formula	symmetry	case	functional	remark	result
Mo2In2C	#194	+1% equibiaxial strain in (0001)	PBEsol	-	volume 16.5 Å³ per atom
ordered SnCdSe0.5Te1.5	#65	-	PBEsol	-	formation energy -0.32 eV per atom
RuPt2AgCu4	R-3m	+0.5% biaxial strain in the (11-20) plane	PBEsol	-	volume 13.3 Å³ per atom
C5H8F4N2O	#15	-	Hartree-Fock	-	computed band gap 15.54 eV
GeSb (germanium antimonide)	#160	-	rVV10	-	density of states within about 0.2 eV of the Fermi level 0.118 states/eV per atom; shear modulus (Hill average) 17.17 GPa; Young's modulus (Hill average) 43.75 GPa; elastic constant C11 79.50 GPa; elastic constant C12 25.95 GPa; elastic constant C13 16.79 GPa
Sr2In2Bi	Cmmm	-	PBEsol	-	density of states within about 0.2 eV of the Fermi level 0.458 states/eV per atom
M'-type yttrium orthotantalate	-	+3.6% shear deformation between [100] and [010]	r2SCAN	-	energy relative to the unstrained cell 3.679 meV/atom; shear stress 2.660 GPa
Sc6MgZnN2	R32	-	PBEsol	-	formation energy -0.96 eV per atom
BaFe2Si	#194	-	r2SCAN	doubtful	lowest optical phonon at the zone centre (negative if imaginary) 32.15 cm⁻¹
PAt3	#148	-	r2SCAN+D3(BJ)	without LO-TO splitting	highest zone-center phonon frequency 266 cm⁻¹
CH3GeNO	#62	P = 4 GPa	TASK	-	hole mass (harmonic mean over directions) 2.635 m_e
CdSnCl6	#148	-	PBEsol	-	formation energy -1.01 eV per atom